Computed values

Calculations on Ga on Sn's site next to a vacancy of O in rutile SnO2 (space group P42/mnm) (charge +2, spin 1/2, about Cs symmetry, nucleus: Sn with 6 O at 2.02 to 2.21 Å, 2.21 Å from the atom with the most spin) with r2SCAN on HSE06 geometries yield a net unpaired spin inside the atomic Voronoi polyhedron of -0.006 electrons.

With HSE06 on r2SCAN geometries, we obtain for an O atom (bonded to 3 Ga; 3.88 Å from the defect) at an O vacancy holding two H (charge +2; as one H on metal and a hydroxyl; the missing O was bonded to 2 Ga and 1 Zn; nearest metals Ga at 1.7 Å, Zn at 2.0 Å, Ga at 2.5 Å, Zn at 2.9 Å and Ga at 3.1 Å) in amorphous Ga-Zn oxide (Ga:Zn = 2:1) (remark: such values missed their lab check; a learned potential made the glass; includes a lasting rearrangement of the glass) a C_Q (e²qQ/h) of ¹⁷O of 4.49 MHz.

With DFT-r2SCAN, we obtain for a defect pair of gallium-site beryllium and a lithium interstitial defect (Be_Ga–Liᵢ) in zinc-blende gallium(III) arsenide (space group F-43m, No. 216) (most stable configuration of each charge state) a defect relaxation volume for q = 0 of -5.4 Å3, a rate of change of formation energy with (001) in-plane biaxial tensile strain at charge 0 of 28 meV/%, a dE_f/dε for uniaxial stress ∥ [110] (ε > 0 in tension, q = 0, min. over orientations) of 11 meV/% and a maximum ∂E_form/∂ε over orientations, uniaxial tension along [110] with lateral relaxation, charge state 0 of 16 meV/%.

With LC-ωPBE-D3(BJ)/SMD//B3LYP-D4 with no outer waters, we obtain for the aqueous conversion of [As(C3H2O4)(OH)2]⁻ (seesaw, singlet, ligand bound by 2 carboxyl O) to [AsO(C3H2O4)]⁻ (trigonal pyramidal, singlet, ligand bound by 2 carboxyl O) (balanced by liquid water; ligand, in any protonation state: malonate) (remark: not checked against measurements) a change in standard Gibbs free energy at 25 °C of 11.1 kJ mol⁻¹.

With rev-vdW-DF2, we obtain for outdiffusion of nitrogen at the ScSi(010) surface with Sc termination (axes c < a < b, the most weakly bound atom of an adsorbed layer of 10.3 N atoms/nm² (6 per cell), with the others left on the surface, from its most stable site up to 2.15 Å deep to that on the surface) (remark: not checked against measurements) an overall energy barrier without zero-point correction of 1.37 eV, a ΔE_ZPE (transition state minus initial state) of -0.03 eV and a ν_0(300 °C) of 7.3e+12 s⁻¹.

With HSE06-D3//r2SCAN+rVV10, we obtain for ZnEt2 adsorbed on bare Ge(111), with adatoms and rest atoms (2×2) (coverage 0.60 per nm², reacted: split into ZnC2H5 (on Ge) and C2H5 (on Ge), 1 Zn-C bond opened) (remark: the same calculation in r2SCAN+rVV10 missed its lab check; other products may be lower) an adsorption energy of the reacted state relative to the gas-phase molecule (negative if exothermic) of -2.23 eV.

With optB88-vdW//rev-vdW-DF2, we obtain for the H-elimination step cyclo[CH₂CH₂CH₂CH₂CH₂CH₂CHCH]* → cyclo[CH₂CH₂CH₂CHCH₂CH₂CHCH]* + H* on an Ir(100) slab (remark: not checked against measurements) a reaction energy with each species adsorbed separately of -0.10 eV.

With LAK on r2SCAN geometries, we obtain for an In atom (bonded to 6 O; 3.73 Å from the defect) at an O vacancy holding two H (charge +2; as one H on metal and a hydroxyl; the missing O was bonded to 2 In and 1 Zn; nearest metals Zn at 1.8 Å, In at 2.2 Å, In at 2.5 Å, In at 3.4 Å and In at 3.4 Å) in amorphous indium zinc oxide with an atomic In:Zn ratio of 5:1 (remark: such values missed their lab check, which had only other elements; a learned potential made the glass; the sign means little, as η is near 1) a C_Q (e²qQ/h) of ¹¹⁵In of 168 MHz.